Simulation summary

At the LAK on r2SCAN geometries level, an O atom (bonded to 3 In and 1 Zn; to 2 In and 2 Zn without the defect; 2.19 Å from the defect) at an O vacancy (charge +2; the missing O was bonded to 2 In and 2 Zn; nearest metals In at 2.1 Å, Zn at 2.2 Å, In at 2.6 Å, Zn at 2.8 Å and In at 3.4 Å) in amorphous indium gallium zinc oxide with an atomic ratio of In:Ga:Zn = 5:1:3 (remark: such values missed their lab check; a learned potential made the glass) shows a NQCC C_Q for ¹⁷O of 2.17 MHz.
According to LAK on r2SCAN geometries, an O atom (bonded to 1 In, 2 Ga and 1 Zn; 3.16 Å from the defect) at interstitial H (charge -1; as a hydroxyl; nearest metals Zn at 2.5 Å, Ga at 2.5 Å, Zn at 2.6 Å, Ga at 2.7 Å and Zn at 2.8 Å) in amorphous indium gallium zinc oxide with an atomic ratio of In:Ga:Zn = 1:1:2 (remark: such values missed their lab check; a learned potential made the glass; metals trap two of the electrons, and in HSE06 such forms are almost never as stable as charge +1; includes a lasting rearrangement of the glass) has a NQCC C_Q for ¹⁷O of -2.54 MHz.
At the r²SCAN level, an O atom (bonded to 2 Ga and 1 Zn; 3.19 Å from the defect) at interstitial H (charge -1; as H on metal; nearest metals Zn at 1.6 Å, Ga at 1.7 Å, Ga at 3.0 Å, Ga at 3.1 Å and Ga at 3.6 Å) in amorphous oxide of Ga and Zn in the atomic ratio 5:1 (remark: such values missed their lab check; a learned potential made the glass; usually not the lowest form at this charge) shows a NQCC C_Q for ¹⁷O of 5.93 MHz and an EFG asymmetry parameter η of 0.69.
According to LAK on r2SCAN geometries, an O atom (bonded to 2 Ga and 1 Zn; 2.69 Å from the defect) at interstitial H (charge -1; as H on metal; nearest metals Ga at 1.6 Å, Zn at 1.8 Å, Ga at 3.0 Å, Ga at 3.1 Å and Ga at 3.2 Å) in amorphous Ga-Zn oxide (Ga:Zn = 2:1) (remark: such values missed their lab check; a learned potential made the glass; usually not the lowest form at this charge; includes a lasting rearrangement of the glass) has a NQCC C_Q for ¹⁷O of 4.66 MHz.
At the HSE06 on r2SCAN geometries level, an O atom (bonded to 2 Ga and 1 Zn; 3.72 Å from the defect) at an O vacancy with one H 2.8 Å away (charge -1; as H on metal; the missing O was bonded to 2 Ga and 1 Zn; the metals nearest to the vacant site are Ga at 1.5 Å, Zn at 1.9 Å, Ga at 2.1 Å, Zn at 3.3 Å and Ga at 3.4 Å) in amorphous oxide of Ga and Zn in the atomic ratio 1:1 (remark: such values missed their lab check; a learned potential made the glass; metals trap two of the electrons) shows a NQCC C_Q for ¹⁷O of 3.96 MHz.
According to HSE06 on r2SCAN geometries, an O atom (bonded to 3 In and 1 Ga; 2.75 Å from the defect) at interstitial H (charge -1; as H on metal; nearest metals In at 2.0 Å, In at 2.0 Å, Ga at 3.0 Å, Ga at 3.2 Å and In at 3.5 Å) in amorphous oxide of In and Ga in the atomic ratio 2:1 (remark: such values missed their lab check; a learned potential made the glass; usually not the lowest form at this charge; includes a lasting rearrangement of the glass; the sign means little, as η is near 1) has a NQCC C_Q for ¹⁷O of -2.71 MHz.
At the LAK on r2SCAN geometries level, an O atom (bonded to 1 In, 1 Ga and 1 Zn; 2.98 Å from the defect) at interstitial H (charge -1; as H on metal; nearest metals Ga at 1.7 Å, Zn at 1.7 Å, Zn at 2.7 Å, Ga at 3.3 Å and Ga at 3.3 Å) in amorphous InGaZnO4 (remark: such values missed their lab check; a learned potential made the glass; usually not the lowest form at this charge; includes a lasting rearrangement of the glass) shows a NQCC C_Q for ¹⁷O of 4.55 MHz.
According to LAK on r2SCAN geometries, an O atom (of a hydroxyl; neighbours Zn at 1.97 Å (which has 5 O), Zn at 2.16 Å (4 O), In at 2.22 Å (6 O); H at 0.984 Å; 0.98 Å from the defect) at interstitial H (charge +1; as a hydroxyl; nearest metals Zn at 2.4 Å, In at 2.5 Å, Zn at 2.5 Å, Ga at 2.6 Å and Zn at 2.7 Å) in amorphous indium gallium zinc oxide with an atomic ratio of In:Ga:Zn = 3:2:1 (remark: such values missed their lab check; a learned potential made the glass) has a NQCC C_Q for ¹⁷O of -5.28 MHz and an EFG asymmetry parameter η of 0.64.
At the r²SCAN level, an O atom (bonded to 3 Ga; 3.47 Å from the defect) at interstitial H (charge +1; as a hydroxyl; nearest metals Ga at 2.4 Å, Ga at 2.5 Å, Ga at 2.6 Å, Ga at 2.8 Å and Ga at 3.1 Å) in amorphous oxide of In and Ga in the atomic ratio 1:5 (remark: such values missed their lab check; a learned potential made the glass; includes a lasting rearrangement of the glass) shows a NQCC C_Q for ¹⁷O of 5.40 MHz and an EFG asymmetry parameter η of 0.22.
At the r2SCAN with semicore states level, an O atom (bonded to 1 In and 2 Ga at 1.84 to 2.11 Å) (the lower in coupling of 2 such) in amorphous In-Ga oxide (In:Ga = 1:2) (defect-free, quenched sample 7) (remark: such values missed their lab check; a learned potential made the glass) shows a NQCC C_Q for ¹⁷O of 4.03 MHz.
At the HSE06 on r2SCAN geometries level, an O atom (bonded to 2 Ga and 1 Zn; 3.44 Å from the defect) at an O vacancy holding one H (charge +1; as H on metal; the missing O was bonded to 4 Zn; nearest metals Zn at 1.7 Å, Zn at 1.9 Å, Zn at 2.1 Å, Zn at 2.4 Å and Zn at 3.4 Å) in amorphous Ga-Zn oxide (Ga:Zn = 1:2) (remark: such values missed their lab check; a learned potential made the glass; the sign means little, as η is near 1) shows a NQCC C_Q for ¹⁷O of 4.66 MHz.
According to LAK on r2SCAN geometries, an O atom (bonded to 3 Ga; 2.55 Å from the defect) at an O vacancy holding two H (charge 0; as two H on metals; the missing O was bonded to 3 Ga and 1 Zn; nearest metals Ga at 1.7 Å, Ga at 2.0 Å, Ga at 2.4 Å, Zn at 2.7 Å and Ga at 3.5 Å) in amorphous In-Ga-Zn oxide (In:Ga:Zn = 1:4:1) (remark: such values missed their lab check; a learned potential made the glass) has a NQCC C_Q for ¹⁷O of 5.41 MHz.